First-principles data

| crystal | space group | case | theory | result |
|---|---|---|---|---|
| Pd-Cu-Sn compound Pd₂CuSn | Pmmn | - | r2SCAN meta-GGA | nearest-neighbour Pd–Cu distance 2.72 Å; nearest-neighbour Pd–Sn distance 2.73 Å |
| YIrSn | P-62m | - | r2SCAN meta-GGA | computed VBM–CBM gap 0.00 eV |
| Au₇P₁₀I | P-31m | - | r2SCAN meta-GGA | m_e* in the ab plane 0.63 m_e; electron effective mass along c 0.26 m_e |
| Mg-Ag-Ga compound MgAg₂Ga₂ | C2/m | - | r2SCAN meta-GGA | unscreened Drude plasma frequency ħω_p 7.38 eV; lowest bare plasma energy over all polarisations 6.36 eV; lowest bulk plasmon energy 10.93 eV; LSPR quality factor −ε′/ε″ (λ = 633 nm) 0.90; solar absorptivity of the opaque material 21 %; luminous transmittance of a 10 nm thick film 18 % |
| NaCl-type strontium selenide | - | - | r²SCAN+rVV10 | average Bader charge of Sr 1.51 e; average Bader charge of Se -1.51 e |
| RbPbBiBr₆ (rubidium lead bismuth bromide) | P-31c | - | r²SCAN+rVV10 shifted to the HSE06 gap | refractive index n (λ → ∞) 2.01; electronic dielectric constant 4.04; refractive index at a wavelength of 589 nm 2.10; birefringence in the long-wavelength limit 0.019; birefringence Δn at 589 nm 0.025; Abbe number 15 |
| MnFe₂Sb₂(PO₄)₆ | R-3 | - | r²SCAN+U | number of electrons in occupied 3d states per Mn atom 5.1; occupied Mn 3d band center relative to the valence band maximum -1.98 eV; number of electrons in occupied 3d states per Fe atom 5.6; occupied Fe 3d band center relative to the valence band maximum -5.74 eV; number of electrons in occupied 5s states per Sb atom 0.6; occupied Sb 5s band center relative to the valence band maximum -10.47 eV |
| Zr-Mn-Sn compound Zr₂Mn₃Sn | P6₃/mmc | recoil-free γ-ray resonance absorption by tin-119 | r2SCAN meta-GGA | Sn IS vs. CaSnO₃ or SnO₂ 1.51 mm/s; quadrupolar splitting for Sn 0.34 mm/s; EFG tensor eigenvalue V_zz for Sn -4.12 ×10²¹ V/m²; asymmetry parameter η of the Sn EFG tensor 0.25 |